Simulation summary

tetragonal CaZrCu2 (space group P4/mmm) | r²SCAN | average volume per atom 19.6 Å³/atom
rhombohedral BaPdAgIn (space group R3m) | r²SCAN | minimum palladium–indium bond distance d_min 2.75 Å | minimum silver–indium bond distance d_min 2.84 Å | minimum barium–palladium bond distance d_min 3.24 Å
TiNb3Ga2N2 (space group P3m1) | r²SCAN | average net Bader charge per Ti atom 1.47 e | average net Bader charge per Nb atom 1.11 e | average net Bader charge per Ga atom -0.66 e | average net Bader charge per N atom -1.74 e
Ga2SbTe4 (space group P4/nnc) | r2SCAN+rVV10 | hole effective mass in the ab plane 0.41 mₑ | mh* (∥ c) 1.8 mₑ
monoclinic Sm2SeO6 (space group P21/c) | r²SCAN | hole effective mass along b 2.1 mₑ | m* of holes at 8° from the c-axis 12 mₑ | effective mass of holes at 8° to the bc-plane normal 39 mₑ
monoclinic ZnSc6Se3S2 (space group C2/m) | r²SCAN | resistivity–mean free path product along the worst axis 30.4 ×10⁻¹⁶ Ω m²
tetragonal CuFeAlS4 (space group P4122) | r²SCAN | bulk/shear modulus ratio 2.02 | vl 6.37 km s⁻¹ | transverse elastic wave velocity vt 3.48 km s⁻¹ | average sound velocity 3.88 km s⁻¹ | Debye characteristic temperature 453 K | minimum lattice thermal conductivity 1.1 W/(m·K)
Ca3InN (space group Pm-3m) | r²SCAN | CIELAB lightness L* 58 | CIELAB a* 8 | CIELAB yellow-blue coordinate b* 18 | C* 20
orthorhombic Tb3Zn11 (space group Immm) | r²SCAN | average net Bader charge per Tb atom 1.49 e | average net Bader charge per Zn atom -0.41 e
hexagonal TiRhSn (space group P63/mmc) | r²SCAN (remark: metallic, and in good metals electrons carry most of the heat) | electronic thermal conductivity LσT at 300 K (Wiedemann–Franz) 31 W/(m·K) | bulk/shear modulus ratio 3.22 | vl 5.03 km s⁻¹ | transverse elastic wave velocity vt 2.36 km s⁻¹ | average sound velocity 2.65 km s⁻¹ | Debye characteristic temperature 308 K | minimum lattice thermal conductivity 0.83 W/(m·K)
tetragonal FePdPt4 (space group P4/mmm) | r²SCAN | modulus of rigidity (G) 73.9 GPa | Young's modulus (Y) 201 GPa | lateral contraction ratio ν 0.36 | density ρ 17.7 g/cm³ | B 235 GPa | universal anisotropy index A^U 0.93
monoclinic Y4SbPTe2 (space group P2/m) | r2SCAN+rVV10 | formation energy per atom -1.65 eV per atom
Th7Rh3 (space group P63mc) | r²SCAN | per-atom electron population of the occupied Th(6d) states 2.8 | DOS-weighted average of E − EF over occupied Th 6d states -1.88 eV | per-atom electron population of the occupied Th(5f) states 0.5 | DOS-weighted average of E − EF over occupied Th 5f states -1.56 eV | per-atom electron population of the occupied Rh(4d) states 8.2 | DOS-weighted average of E − EF over occupied Rh 4d states -3.14 eV
monoclinic ordered Y3SiTe1.5S0.5 (space group C2/m) | r2SCAN+rVV10 (remark: metallic, and in good metals electrons carry most of the heat) | bulk/shear modulus ratio 1.55 | vl 5.02 km s⁻¹ | transverse elastic wave velocity vt 2.96 km s⁻¹ | average sound velocity 3.28 km s⁻¹ | Debye characteristic temperature 328 K | minimum lattice thermal conductivity 0.69 W/(m·K)
klockmannite CuSe (space group P63/mmc) | r²SCAN | real dielectric function ε1(633 nm) 7.2 | Im(ε) at 633 nm 7.1
monoclinic Y2RhZn2 (space group C2/c) | r²SCAN | plasma frequency 2.88 eV | Fermi-surface rms average of vF 2.89 ×10⁵ m/s | product of electrical resistivity ρ and carrier mean free path λ 19.0 ×10⁻¹⁶ Ω m² | plasma frequency along the direction where it is lowest 2.19 eV | ωp,max 3.33 eV | ρ0λ along the best axis 15.1 ×10⁻¹⁶ Ω m²